r²SCAN+U predicts that Ba$_{2}$FePdO$_{6}$ [Fm$\bar{3}$m, No. 225] has a calculated whole band gap of the insulating spin of 1.01 eV.
r²SCAN+rVV10 with HSE06 band edges predicts that interstitial aluminum in ordered In$_{0.5}$Al$_{0.5}$Sb [P$\bar{4}$m2, No. 115] (under the most favorable growth conditions for the defect) (remark: further charges may be stable) has a formation energy with Fermi level in mid gap of 1.87 eV.
r²SCAN gives GdCrIrO6 [P-31c] a mean field temperature of 574 K, a Curie Weiss temperature of -167 K, a magnon bandwidth of 125 meV, a spin wave stiffness of 89 meV Å² and an exchange stiffness of 2.3 pJ/m.
r²SCAN predicts that the 197Au Mössbauer spectrum of Mg5Rh2Au [Pbam] has a quadrupole splitting (Au) of 0.96 mm/s, a field gradient Vzz (Au) of 8.44 ×10²¹ V/m² and a field gradient's asymmetry (Au) of 0.65.
r²SCAN+rVV10 shifted to the HSE06 gap gives FrRuS$_{2}$ [Immm, No. 71] a direct absorption at 589 nm of 19 per μm.
r²SCAN predicts that NbMnCoPt [Pmmm, No. 47] has a field gradient Vzz (Co) of -0.70 ×10²¹ V/m², a field gradient's asymmetry (Co) of 0.12, a quadrupole coupling size (Co) of 7.13 MHz and a highest NQR line (Co) of 1.52 MHz.
r²SCAN gives Mn$_{6}$AlGe [P4/mmm, No. 123] a volume of 13 Å³/atom.
HSE06 with spin–orbit coupling predicts that holes in Cl6PtRb2 [No. 225] has a highest power factor over relaxation time (300 K) of 14 ×10¹⁰ W/(m K² s), a highest power factor over relaxation time (600 K) of 17 ×10¹⁰ W/(m K² s) and a highest power factor over relaxation time (900 K) of 19 ×10¹⁰ W/(m K² s).
r²SCAN with HSE06 band edges gives niobium replacing zirconium in Sr$_{2}$Zr$_{3}$O$_{8}$ [C2/m, No. 12] (lattice site 4h, frac. coords 0 0.26 0.5, in the growth limit where the defect forms most readily) (remark: further charges may be stable) a formation energy with Fermi level at valence band top (charge +1) of -3.87 eV, a formation energy with Fermi level at valence band top (charge 0) of 0.50 eV and a formation energy with Fermi level at valence band top (charge -1) of 5.38 eV.
r²SCAN with HSE06 band edges gives bromine replacing selenium in ordered Ba$_{0.5}$Sr$_{0.5}$CuSeF [P4mm, No. 99] (1a (0, 0, 0.5)) a zero phonon line (hole capture at charge -1) of 1.63 eV, a relaxation energy (hole capture at charge -1) of 0.56 eV, a mean phonon energy (hole capture at charge -1) of 18 meV, an emission peak if radiative (hole capture at charge -1) of 1.07 eV and an emission width at 300 K (hole capture at charge -1) of 0.41 eV.
r²SCAN gives Na$_{3}$Pt$_{4}$Ge$_{4}$ [I$\bar{4}$3m, No. 217] a field gradient Vzz (Pt) of -7.46 ×10²¹ V/m² and a field gradient's asymmetry (Pt) of 0.00.
r²SCAN predicts that Zr3NiIr2Ga2Al [Amm2] has a field gradient Vzz (Ir) of 42.4 ×10²¹ V/m² and a field gradient's asymmetry (Ir) of 0.15.
HSE06 with spin–orbit coupling predicts that Ge$_{5}$As$_{2}$Te$_{8}$ [P$\bar{3}$m1, No. 164] has a undoped conductivity over relaxation time (a, 900 K) of 4.7 ×10¹⁸ per Ω m s.
r²SCAN with HSE06 band edges gives niobium replacing hafnium in Hf$_{3}$N$_{4}$ (trihafnium tetranitride) [C2/m, No. 12] (4i, frac. coords. 0.23 0 0.73, growth conditions minimizing the defect's E$_{form}$) (remark: further charges may be stable) a formation energy with Fermi level in mid gap of -0.42 eV.
r²SCAN predicts that Ca$_{2}$Au$_{5}$Si [I4mm, No. 107] has a field gradient Vzz (Si) of 0.48 ×10²¹ V/m².
r²SCAN gives CaAuIn$_{2}$ [Cmcm, No. 63] a field gradient Vzz (Au) of -6.36 ×10²¹ V/m² and a field gradient's asymmetry (Au) of 0.48.